Simulation summary

monoclinic hafnium oxide, (Si$_{\mathrm{Hf}}$–Mg$_{\mathrm{Hf}}$) defect complex, charge state -2, C1 symmetry; HSE06 at r²SCAN's lattice; interatomic distance d_Si–O from the defect Si, averaged over 4 adjacent O atoms: 1.661 Å